According to r2SCAN+rVV10, orthorhombic Ba₃GaAs₃ in Pnma has a nearest neighbours (Ga–As) of 2.52 Å, a nearest neighbours (Ba–Ga) of 3.25 Å and a nearest neighbours (Ba–As) of 3.28 Å.